Computed values

Sc6As2S (C2/m), (110) surface, 3.5 Å film by DFT (LDA) -> N(E) within ~0.2 eV of E_F 1.603 states/eV per atom
BaPd8P2 (#12), (001)-oriented surface, thickness t = 22.5 Å by DFT-PBEsol -> N(E) within ~0.2 eV of E_F 0.370 states/eV per atom